## anatase cell of 8 TiO₂ units with 4 Al and 4 Ta occupying Ti positions, lowest arrangement found, stress-free, space group P2/c
GGA-PBEsol results
remark: not checked against measurements
frequency of the lowest optical mode at Γ in the 24-atom cell without LO-TO splitting: 64 1/cm
frequency of the hardest optical Γ mode in the 24-atom cell with no LO-TO correction: 896 1/cm

## Ca₂ZrO₄ in the Ruddlesden-Popper structure, (001) film at -2% biaxial strain, space group Pbca
GGA-PBEsol results
remark: not checked against measurements
frequency of the lowest optical mode at Γ in the 28-atom cell without LO-TO splitting: 81 1/cm
frequency of the hardest optical Γ mode in the 28-atom cell with no LO-TO correction: 765 1/cm